Simulation summary

Compound  Space group  System  Method  on-site IFC of C (softest axis) [eV/Å²]  on-site force constant of C along the intermediate principal axis [eV/Å²]  Maximum principal value of the onsite force-constant tensor Φ$_{ii}$ of the carbon atom [eV/Å²]
bixbyite indium oxide  Ia-3, No. 206  C$_{\mathrm{i}}$, charge +4  DFT (PBEsol)  20.3  69.3  72.8